First-principles data

hexagonal zirconium copper germanide (Zr6CuGe2) [P-62m] by vdW-DF2 -> volume per atom 21.3 Å3/atom
tetragonal CsPbCl2Br [P4/mbm] by r2SCAN meta-GGA -> volume per atom 36.9 Å3/atom
CsRbBr2F12 [R-3m] by HSE06 hybrid DFT -> volume per atom 18.4 Å3/atom
SrCa3Ag8 [C2] by r2SCAN meta-GGA -> volume per atom 23.7 Å3/atom
orthorhombic Pt-Cu-Al compound Pt4CuAl3 [Fmmm] by r2SCAN meta-GGA -> volume per atom 14.0 Å3/atom
tetragonal In-Sn compound In4Sn [P4/nbm] by DFT (PBEsol) -> volume per atom 27.2 Å3/atom
monoclinic Bi6Se4S2Te3 [Cm] by rev-vdW-DF2 -> volume per atom 30.2 Å3/atom
orthorhombic scandium indium aluminum nitride (Sc2InAl2N5) [Imm2] by HSE06 hybrid DFT -> volume per atom 10.4 Å3/atom